KNa2O2H (I4mm), H_{i}, growth conditions giving the lowest defect formation energy; r²SCAN with HSE06 band edges (remark: further charges may be stable); formation energy with Fermi level at valence band top (charge +1) -1.77 eV; formation energy with Fermi level at valence band top (charge -1) 4.51 eV